First-principles data

Calculations on an O atom (bonded to 2 In and 1 Ga; 2.75 Å from the defect) at interstitial H (charge -1; as H on metal; nearest metals In at 1.8 Å, Ga at 2.7 Å, Zn at 2.9 Å, Ga at 2.9 Å and In at 2.9 Å) in amorphous InGaZnO4 (cooled at 3 K/ps) with DFT-r2SCAN (remark: not checked against measurements; a learned potential made the glass; usually not the lowest form at this charge; includes a lasting rearrangement of the glass; without the cell's charged background, about 0.2 eV higher per unit of positive charge; with the core hole its sign may differ) yield an initial-state O 1s core-level binding energy shift relative to the O average in the defect-free film of -0.26 eV and an O 1s binding energy shift in the initial-state approximation, relative to the same atom without the defect of -0.08 eV.